Compound	Space group	System	Functional	Remark	m_e* [mₑ]
hafnon (hafnium(IV) silicate)	-	-	optB88-vdW	doubtful	3.40
ordered Mg₀.₂₅Cd₀.₇₅Se	Amm2, orthorhombic	ε_[100] = -3%, uniaxial	revPBE	-	0.10
Be₂YN₂Cl	P-6m2, hexagonal	in the Be₂ScN₂Cl lattice	PBE	-	0.97
ordered SnS₁.₇₅Se₀.₂₅	R3m, rhombohedral	ε_biax = +3.6% in the (0001) plane, all other strains zero	PW91	-	0.24